Calculated properties

Calculations on tetragonal ordered Al0.5Ga0.5P in P-4m2, no. 115 (-0.75% strain applied along the [110] axis) with GFN1-xTB (tight binding) yield an energy relative to the unstrained structure of 0.262 meV/atom and an axial stress under uniaxial loading (tensile positive) of -0.512 GPa.
With r2SCAN meta-GGA, we obtain for orthorhombic lanthanum aluminium oxide (LaAlO3) in Imma, no. 74 (+2.4% biaxial strain parallel to (001)) an energy relative to the unstrained structure of 16.12 meV/atom and an average in-plane normal stress (+ tensile, − compressive) of 9.758 GPa.
Calculations on cubic ordered Al0.75In0.25P in P-43m, no. 215 (-1% strain applied along the [001] axis) with PET-OMAD-S (machine-learned potential) yield an energy relative to the unstrained structure of 0.420 meV/atom and an axial stress under uniaxial loading (tensile positive) of -0.636 GPa.
Calculations on B1 zinc monoxide (+1% biaxial strain parallel to (111)) with rigid-ion Morse (force field) yield an energy relative to the unstrained structure of 2.189 meV/atom and an average in-plane normal stress (+ tensile, − compressive) of 3.808 GPa.
Calculations on a sheet of W2S3Se (-2% biaxial strain in its plane) with Stillinger-Weber (force field) yield an energy relative to the unstrained structure of 11.58 meV/atom and a mean normal membrane stress (tension positive) of -3.346 N/m.
Calculations on rhombohedral indium(II) selenide (+1.6% strain applied along the [11-20] axis) with PBE+D3(BJ) yield an energy relative to the unstrained structure of 1.193 meV/atom and an axial stress under uniaxial loading (tensile positive) of 0.807 GPa.
With rev-vdW-DF2, we obtain for orthorhombic strontium zirconium trioxide in Pnma, no. 62 (-0.75% strain applied along the [010] axis) an energy relative to the unstrained structure of 0.645 meV/atom and an axial stress under uniaxial loading (tensile positive) of -1.946 GPa.
Calculations on orthorhombic CGe2Si2Sn in Imm2, no. 44 (+1% biaxial strain parallel to (001)) with MACE-MPA-0 (machine-learned potential) (remark: doubtful: it relaxed to a cell whose proportions differ from the given one's by over 8%) yield an energy relative to the unstrained structure of 0.923 meV/atom and an average in-plane normal stress (+ tensile, − compressive) of 0.753 GPa.
With GFN1-xTB (tight binding), we obtain for anatase titanium(IV) oxide in I41/amd, no. 141 (+3% (100) biaxial strain, out-of-plane dimension fixed) an energy relative to the unstrained structure of 13.29 meV/atom and an average in-plane normal stress (+ tensile, − compressive) of 6.334 GPa.
Calculations on rhombohedral As2In4PSb in R3m, no. 160 (+2% biaxial strain parallel to (0001)) with DFT-LDA yield an energy relative to the unstrained structure of 7.905 meV/atom and an average in-plane normal stress (+ tensile, − compressive) of 2.145 GPa.
With PBE+D3, we obtain for fluorite cadmium difluoride (+2.4% biaxial strain parallel to (111)) an energy relative to the unstrained structure of 4.787 meV/atom and an average in-plane normal stress (+ tensile, − compressive) of 2.257 GPa.
With r²SCAN+D3(BJ)-ATM, we obtain for trigonal Cd3MgO6Zn2 in P31m, no. 157 (-1% strain applied along the [11-20] axis) an energy relative to the unstrained structure of 0.332 meV/atom and an axial stress under uniaxial loading (tensile positive) of -0.756 GPa.
Calculations on rhombohedral cadmium dichloride (CdCl2) in R-3m, no. 166 ([11-20] axis strained by +2%, remaining dimensions unchanged) with PET-OMat-S+D3(BJ) (machine-learned potential) yield an energy relative to the unstrained structure of 1.617 meV/atom and an axial stress under uniaxial loading (tensile positive) of 0.996 GPa.
With DFT (PBE), we obtain for Cs2Au2Br5Cl in Fmm2 (-3% biaxial strain in the (001) plane) an energy relative to the unstrained structure of 5.435 meV/atom and an average in-plane normal stress (+ tensile, − compressive) of -0.832 GPa.
Calculations on monoclinic ordered InP0.6As0.4 in Cm, no. 8 ([001] axis strained by -1.5%, remaining dimensions unchanged) with r2SCAN meta-GGA yield an energy relative to the unstrained structure of 2.312 meV/atom and an axial stress under uniaxial loading (tensile positive) of -1.855 GPa.
With r²SCAN+D3(BJ), we obtain for trigonal AlB3N2P2 in P3m1, no. 156 (+2.4% biaxial strain parallel to (0001)) (remark: doubtful) an energy relative to the unstrained structure of 17.66 meV/atom.